r2SCAN+U gives tetragonal Mn2Ca3Si3O12 [I4_1/a, #88] a net moment of 0.00 μB/atom.

r2SCAN meta-GGA gives orthorhombic Cs3TlS2O8 [Pmn2_1, #31] an energy of formation of -1.87 eV/atom.

r2SCAN meta-GGA predicts that hexagonal ZrHf3N4 [P6_3/mmc, #194] has a shear modulus of 174 GPa and a Young's modulus of 430 GPa.

HSE06 hybrid DFT predicts that half-Heusler RhScTe has a theoretical band gap of 0.99 eV.

r2SCAN0 predicts that rock-salt baria [Fm-3m, #225] has a theoretical least direct gap of 4.23 eV, a density of 6.06 g/cm³ and an energy above competing phases of -532 meV/atom. As measured, it has a smallest direct gap of 3.98 eV (NaCl type, single crystal, 2 K, direct gap at X point) and a density of 5.992 g/cm³ (rock salt, 298 K, X-ray density).

r2SCAN+rVV10 gives the (102) face of chalcopyrite cadmium germanium diarsenide a surface energy of 0.72 J/m2.

r2SCAN meta-GGA predicts that rhombohedral FeNi2SbO6 [R3, #146] has a free path beyond which half of the heat is carried at 300 K by the Boltzmann equation in r2SCAN of 72.1 nm and a share of the heat-carrying phonons' scattering that is by four-phonon collisions at 300 K by the Boltzmann equation in r2SCAN of 3.4 %.

r2SCAN meta-GGA predicts that Ti5CuSb3 [P63/mcm] has a root-mean-square Fermi velocity of 2.92 10⁵ m/s, a plasma frequency along a of 2.14 eV, a plasma frequency along b of 2.14 eV and a plasma frequency along c of 3.19 eV.

r2SCAN+rVV10 gives monoclinic Cu2TeSe2 [C2/m, #12] a volume of 20.1 Å³/atom.

r2SCAN meta-GGA predicts that orthorhombic Ta8RaO14 [Pbam, #55] has an energy of formation of -2.82 eV/atom.

Boltzmann equation in r2SCAN+U predicts that tetragonal V2CdCeO8 [I-4m2, #119] has a share of the lattice thermal conductivity that is tunnelling between modes at 300 K by the Boltzmann equation in r2SCAN+U of 15.36 %, a ratio of the best direction's lattice thermal conductivity to the worst's at 300 K by the Boltzmann equation in r2SCAN+U of 1.04, a lattice thermal conductivity in its worst direction at 300 K by the Boltzmann equation in r2SCAN+U of 2.76 W/(m K), a mean width of the phonons, as a share of their frequency, at 300 K by the Boltzmann equation in r2SCAN+U of 3.92 % and a mean lattice thermal conductivity in r2SCAN+U at 300 K of 2.80 W/(m K).

Boltzmann equation in r2SCAN gives tilasite (CaMgAsO4F) a share of the lattice thermal conductivity that is tunnelling between modes at 300 K by the Boltzmann equation in r2SCAN of 23.46 %, a ratio of the best direction's lattice thermal conductivity to the worst's at 300 K by the Boltzmann equation in r2SCAN of 1.26, a lattice thermal conductivity in its worst direction at 300 K by the Boltzmann equation in r2SCAN of 2.21 W/(m K), a mean width of the phonons, as a share of their frequency, at 300 K by the Boltzmann equation in r2SCAN of 3.95 % and a mean lattice thermal conductivity in r2SCAN at 300 K of 2.45 W/(m K).